Pb<sub>2</sub>CaMoO<sub>6</sub> (space group C2/m, #12) was studied in DFT (r2SCAN) (remark: without LO-TO splitting), where its highest-frequency Γ mode without LO–TO splitting equals 770 1/cm.